| Crystal | Space group | System | Method | Result | experimental value |
|---|---|---|---|---|---|
| hexagonal In2MgS4 | P63mc, no. 186 | +1% strain along the [1-100] axis, no transverse cell relaxation | SevenNet-l3i5+D3(BJ) (machine-learned potential) | ΔE vs. the undeformed cell 0.602 meV atom⁻¹; uniaxial normal stress (compression negative) 0.826 GPa | - |
| rhombohedral Sn2Pt4MgSr | R-3m, no. 166 | uniaxial [0001] strain of +0.5% | r2SCAN | a-axis lattice constant 4.503 Å; unit cell dimension c 27.70 Å; volumetric mass density 11.57 g/cm3; mean nearest-neighbour (NN) spacing 2.719 Å; minimum first-shell coordination distance d_min of Sr 3.312 Å; maximum distance from Sr to its first-shell neighbors 3.822 Å | - |
| monoclinic ordered Ge0.5Sn0.5Te0.25S0.25Se0.5 | Cm, no. 8 | pressurized to 0.5 GPa | r2SCAN+rVV10 | cell parameter along the b axis 4.056 Å; unit cell dimension c 8.707 Å; volumetric mass density 5.660 g/cm3; mean nearest-neighbour (NN) spacing 2.630 Å; minimum first-shell coordination distance d_min of Sn 2.633 Å; maximum distance from Sn to its first-shell neighbors 3.226 Å | - |
| Zr2WRu3Si3 | Amm2 | +3% biaxial strain in the (001) plane | PBEsol | volume per atom 15 Å3/atom | - |
| orthorhombic GaLaO3 | Imma, no. 74 | - | HSE12 | computed band gap Eg 5.8 eV | GaLaO3 (orthorhombic perovskite, Pnma): band gap = 4.4 eV |
| VFeCoRh | Pmmm | - | WC | magnetic moment 0.3 μB/atom | - |
| MgCdY6In4 | P4/mmm | - | MACE-MPA-0 (machine-learned potential) | formation energy from the elements -0.4 eV atom⁻¹ | - |
| monoclinic NbHfSe2Te2 | C2/m, no. 12 | (100) biaxial strain, ε = -0.5% | SOGGA11 | DOS within ~0.2 eV of EF 0.481 states/eV per atom | - |